* grain boundary diffusion of In along the Σ5 (210)[001] symmetric tilt grain boundary in fcc Rh: r²SCAN (remark: this method missed its lab check) ΔE_sub of In relative to the most stable In state there 0.00 eV, energy of the In_Rh–v_Rh pair above the most favourable In configuration there 0.46 eV, ΔE of the In interstitial or interstitialcy vs. the most stable In configuration there 1.14 eV